DFT results

According to r2SCAN meta-GGA, tetragonal Mn2Ir3 (I4/mmm) has an E_form of -0.36 eV/atom. According to r²SCAN+rVV10, tetragonal InAlSb2 (P-4m2) has an E_form of -0.21 eV/atom. At the r2SCAN meta-GGA level, trigonal HgCd4 (P-3m1) shows an E_form of 0.02 eV/atom. At the GGA-PBE level, tetragonal SrTc2P2 (I4/mmm) shows an E_form of -0.75 eV/atom. At the r2SCAN meta-GGA level, CaRu2Si (R-3m) shows an E_form of -0.34 eV/atom. At the r²SCAN+rVV10 level, orthorhombic KInSn2S6 (Cmcm) shows an E_form of -0.80 eV/atom. At the GGA-PBE level, tetragonal PaNTe (P4/nmm) shows an E_form of -1.55 eV/atom. At the r²SCAN+rVV10 level, BaAu2Se2 (Fmmm) shows an E_form of -0.95 eV/atom.